Simulation summary

vdW-DF-cx run on NbPd (P4/mmm) finished: calculated energy band gap = 0.00 eV
HSE06 hybrid DFT run on TiW2TaSi4 (Pmm2) finished: calculated energy band gap = 0.00 eV
HISS+SOC run on Ba2GaSi3 (Pmm2) finished: calculated energy band gap = 0.00 eV
GW (G0W0@r2SCAN) run on CsLiMnTe2 (I-4m2), under biaxial strain of -1.6% in the (001) plane (remark: not the ground state) finished: calculated energy band gap = 2.92 eV
HISS run on CoPt4Ni (P4/mmm), +2.25% strain along the [100] axis, no transverse cell relaxation finished: calculated energy band gap = 0.00 eV
DD-RSH-CAM run on ScMoN3 (Ama2) finished: calculated energy band gap = 1.89 eV
DFT (PBEsol) run on RbCl2F (P4/mmm), +1% strain along the [100] axis, no transverse cell relaxation finished: calculated energy band gap = 2.26 eV
WC run on Cs2RbKF4 (P2/m) finished: calculated energy band gap = 5.48 eV
HSE06 hybrid DFT run on SnGe8Si3 (P3m1) finished: calculated energy band gap = 0.18 eV
HSE12 run on In2Ga2AlAs5 (R3m), lattice parameters set to In2Ga2AlP5 values finished: calculated energy band gap = 1.57 eV
HSE06+D3(BJ) run on Se4O9 (R-3) finished: calculated energy band gap = 2.79 eV
DD-r2SCANH run on rubidium hydrogen sulfide (RbHS) (Cmc2_1), under an applied pressure of 3 GPa finished: calculated energy band gap = 6.34 eV
HISS run on IrIn6 (P4/mmm), +3% biaxial strain in (110), no Poisson relaxation finished: calculated energy band gap = 0.00 eV
DD-PBE0 run on Cs2SrMg2S4 (C2/m), under biaxial strain of +0.8% in the (001) plane finished: calculated energy band gap = 4.56 eV
HISS+SOC run on Ta2VN3 (Amm2) finished: calculated energy band gap = 0.00 eV
HSE06 hybrid DFT run on PtAu5 (Cmmm), under biaxial strain of -3.6% in the (100) plane finished: calculated energy band gap = 0.00 eV
r2SCAN meta-GGA run on Mg2SSe (R-3m) finished: calculated energy band gap = 2.63 eV
PBEsol+SOC run on TbCuP2 (I-4m2) finished: calculated energy band gap = 0.00 eV
HSE06 hybrid DFT run on BeHgZnS3 (Imm2), under biaxial strain of +1.5% in the (100) plane finished: calculated energy band gap = 2.21 eV
DFT (PBEsol) run on RhIr2 (I4/mmm), on the lattice of RhCu2 finished: calculated energy band gap = 0.00 eV
HSE06 hybrid DFT run on lanthanum disulfide (LaS2) (Pma2) finished: calculated energy band gap = 1.13 eV
r2SCAN meta-GGA run on NaIrS2 (R-3m) finished: calculated energy band gap = 1.35 eV
r2SCAN-L run on Sr2CdO2Br2 (C2/m) finished: calculated energy band gap = 3.30 eV
HSE06 hybrid DFT run on SnGeS4 (P2_1) finished: calculated energy band gap = 2.90 eV